DFT results

Pd9Au2In (space group #123) was studied in DFT (r2SCAN), where its incompressibility equals 172 GPa.